Simulation summary

ZnGe(BO₃)₂ (R3̄) by r2SCAN meta-GGA -> density 4.86 g/cm³, energy above competing phases 29 meV/atom, cohesive energy 5.64 eV/atom
chalcopyrite CuAlS₂ by r2SCAN meta-GGA -> density 3.50 g/cm³, energy above competing phases -64 meV/atom, cohesive energy 4.32 eV/atom; vs lab value: density 3.47 g/cm³ (chalcopyrite)
rubidium rhodium telluride (RbRhTe₂) (R3̄m) by r2SCAN+rVV10 -> density 6.34 g/cm³, energy above competing phases 18 meV/atom, cohesive energy 3.61 eV/atom
thallium zinc telluride (Tl₂Zn₃Te₄) (P3̄m1) by r2SCAN meta-GGA -> density 6.62 g/cm³, energy above competing phases 78 meV/atom, cohesive energy 2.38 eV/atom
LaOSe (Cmce) by r2SCAN meta-GGA -> density 6.16 g/cm³, energy above competing phases 29 meV/atom, cohesive energy 5.94 eV/atom
AcCd₂Zn₂ intermetallic (I4/mmm) by r2SCAN meta-GGA -> density 8.25 g/cm³, cohesive energy 2.05 eV/atom, states at Fermi level 0.747 per eV per atom
Ga₃Bi intermetallic (Pbcm) by r2SCAN+rVV10 -> density 7.56 g/cm³, energy above competing phases 12 meV/atom, cohesive energy 2.90 eV/atom, states at Fermi level 0.12 per eV per atom
NO2F (Fdd2) by r2SCAN+rVV10 -> density 2.02 g/cm³, energy above competing phases -132 meV/atom, cohesive energy 3.37 eV/atom; vs lab value: NO2F (solid): density 1.92 g/cm³
SiO₂ (R3̄c) by r2SCAN meta-GGA -> density 2.85 g/cm³, energy above competing phases 38 meV/atom, cohesive energy 6.43 eV/atom; vs lab value: SiO2 (phase not stated): density 2.65 g/cm³ (crystalline), cohesive energy 6.43 eV per atom (heats of formation)
Ba₂Pb intermetallic (C2/m) by HSE06 hybrid DFT -> density 6.09 g/cm³, energy above competing phases 44 meV/atom
K₄Ca₄Mn₈Sn₃Sb₅ (P4mm) by r2SCAN meta-GGA -> density 4.38 g/cm³, energy above competing phases 32 meV/atom, cohesive energy 3.06 eV/atom, states at Fermi level 0.40 per eV per atom
tungsten rhenium boride (WReB₄) (Pmmn) by r2SCAN meta-GGA -> density 12.31 g/cm³, energy above competing phases 1 meV/atom, cohesive energy 7.12 eV/atom, states at Fermi level 0.22 per eV per atom
EuPdIn₂ intermetallic (Cmcm) by r2SCAN meta-GGA -> density 8.60 g/cm³, energy above competing phases -28 meV/atom, cohesive energy 3.49 eV/atom, states at Fermi level 0.58 per eV per atom
ordered YSe₀.₇₅S₀.₂₅ (Pm3̄m) by r2SCAN+rVV10 -> density 5.64 g/cm³, energy above competing phases 29 meV/atom, cohesive energy 5.65 eV/atom, states at Fermi level 0.48 per eV per atom
OsTeSe (P2₁3) by r2SCAN+rVV10 -> density 11.08 g/cm³, energy above competing phases 20 meV/atom, cohesive energy 4.80 eV/atom
orthorhombic Cu₃AsS₄ by r2SCAN meta-GGA -> density 4.52 g/cm³, energy above competing phases 24 meV/atom, cohesive energy 3.58 eV/atom; vs lab value: density 4.5 g/cm³ (enargite)